Simulation summary

Q: What does SevenNet-l3i5 (machine-learned potential) give for the (1 0 0) surface of tetragonal NiZrP2 (No. 129) (slab thickness = 7.2 Å)?
A: The surface formation energy is 1.24 J/m^2.

In the lab, Au (Fm-3m) shows a mean surface energy of 1.41 J/m² (at melting point, in vacuum, zero creep).
Q: What does DFT (LDA) give for the (1 1 1) surface of bcc Au (slab thickness = 9.4 Å) (remark: doubtful: it includes the strain energy of another functional's geometry)?
A: The surface formation energy is 1.44 J/m^2.

Q: What does DFT-PBEsol give for the (10-10) surface of trigonal Sc2AlN3 (No. 164) (slab thickness = 13.4 Å) (remark: doubtful: it includes the strain energy of another functional's geometry)?
A: The surface formation energy is 3.15 J/m^2.

Task: estimate the PW91 result for the (11-20) surface of rhombohedral RuRh (No. 166) (slab thickness = 6.7 Å) (remark: doubtful: it includes the strain energy of another functional's geometry).
Answer: surface formation energy 2.59 J/m^2

Task: estimate the TPSS result for the (0 1 0) surface of orthorhombic GeSe2 (No. 43) (slab thickness = 21.6 Å) (remark: doubtful: it includes the strain energy of another functional's geometry).
Answer: surface formation energy 0.16 J/m^2

Task: estimate the DFT (LDA) result for the (0 1 0) surface of orthorhombic TiMo (No. 65) (slab thickness = 9.2 Å).
Answer: surface formation energy 2.49 J/m^2

Task: estimate the DFT-PBEsol result for the (1 1 1) surface of cubic SrH2 (No. 225) (slab thickness = 13.5 Å) (remark: doubtful: it includes the strain energy of another functional's geometry).
Answer: surface formation energy 0.35 J/m^2

Task: estimate the optB88-vdW result for the (11-20) surface of CuPt-type GaAs0.5Sb0.5 (slab thickness = 6.4 Å) (remark: doubtful: it includes the strain energy of another functional's geometry).
Answer: surface formation energy 0.62 J/m^2

Task: estimate the PET-OMAD-S (machine-learned potential) result for the (010) surface of PtPdSi2 (Pmn21) (11.1 Å film).
Answer: surface formation energy 1.66 J/m^2

Task: estimate the PET-MAD-S 1.6 (machine-learned potential) result for the (11-20) surface of trigonal C2Si (No. 156) (slab thickness = 7.3 Å).
Answer: surface formation energy 2.35 J/m^2

Task: estimate the DFT-PBEsol result for the (11-20) surface of hexagonal TaP (No. 187) (slab thickness = 16.4 Å).
Answer: surface formation energy 2.87 J/m^2

Task: estimate the CHGNet 0.3.0 (machine-learned potential) result for the (11-20) surface of rhombohedral AlGaMgO4 (No. 160) (slab thickness = 6.3 Å).
Answer: surface formation energy 0.63 J/m^2

Task: estimate the DFT-PBEsol result for the (11-20) surface of trigonal HgZn2SeTe2 (No. 156) (slab thickness = 8.6 Å).
Answer: surface formation energy 0.19 J/m^2

Task: estimate the DFT-PBEsol result for the (1 1 0) surface of cubic LiRh2As (No. 225) (slab thickness = 10.3 Å).
Answer: surface formation energy 1.16 J/m^2

Q: What does DFT (LDA) give for the (11-20) surface of rhombohedral ordered AlAs0.5Sb0.5 (No. 160) (slab thickness = 10.4 Å)?
A: The surface formation energy is 0.74 J/m^2.

Q: What does MACE-MPA-0 (machine-learned potential) give for the (1 1 1) surface of L12 Pt3Zn (slab thickness = 6.7 Å)?
A: The surface formation energy is 1.43 J/m^2.

Task: estimate the DFT-r2SCAN result for the (110) surface of RuCoPtNi (P4mm) (7.4 Å film) (remark: doubtful: it includes the strain energy of another functional's geometry).
Answer: surface formation energy 2.44 J/m^2

Q: What does MACE-MPA-0 (machine-learned potential) give for the (0 1 0) surface of M'-LuTaO4 (slab thickness = 5.4 Å)?
A: The surface formation energy is 0.66 J/m^2.

Q: What does PET-OMat-S (machine-learned potential) give for the (11-20) surface of rhombohedral CoAg (No. 166) (slab thickness = 8.1 Å)?
A: The surface formation energy is 1.01 J/m^2.

Task: estimate the PBE+D3(BJ) result for the (001) surface of β-SbO2 (C2/c) (3.9 Å film) (remark: doubtful: it includes the strain energy of another functional's geometry).
Answer: surface formation energy 1.25 J/m^2

Q: What does PET-OMAD-S+D3(BJ) (machine-learned potential) give for the (11-20) surface of GaInO3 (R3c) (5.3 Å film)?
A: The surface formation energy is 1.55 J/m^2.

Task: estimate the PW91 result for the (10-10) surface of delafossite AgInO2 (No. 166) (slab thickness = 5.8 Å) (remark: doubtful: it includes the strain energy of another functional's geometry).
Answer: surface formation energy 1.04 J/m^2

Q: What does DFT-PBEsol give for the (1 1 0) surface of tetragonal CoNi (No. 123) (slab thickness = 6.9 Å)?
A: The surface formation energy is 2.83 J/m^2.

Task: estimate the DFT-PBE result for the (110) surface of CaHF (F-43m) (5.8 Å film).
Answer: surface formation energy 0.57 J/m^2